formula	symmetry	case	theory	remark	maximum zone-center phonon frequency (no LO-TO splitting) [cm⁻¹]
VWRhNi	Pmmm	-	MACE-MPA-0 (machine-learned potential)	without LO-TO splitting	231
AlAsSiSe	P3m1	-	rVV10	without LO-TO splitting	476
Mo$_{2}$PtNi	Pmmm	-	MACE-MPA-0 (machine-learned potential)	without LO-TO splitting	200
InGa$_{5}$B$_{2}$Sb$_{8}$	R3m	uniaxially strained by -3% along [11-20]	MACE-MPA-0+D3(BJ) (machine-learned potential)	without LO-TO splitting	487
Cs$_{4}$AuCuAs$_{2}$	C2/m	-	DFT-r2SCAN	without LO-TO splitting	263
Pd$_{3}$Zn	Pm-3m	-	PET-MAD-S 1.6 (machine-learned potential)	without LO-TO splitting	229
ScTaTi$_{2}$P$_{2}$	I4mm	-	PET-MAD-S 1.6 (machine-learned potential)	without LO-TO splitting	392
Ga2AlBP4	Amm2	-1.5% uniaxial strain along [010]	r²SCAN+D4	without LO-TO splitting	631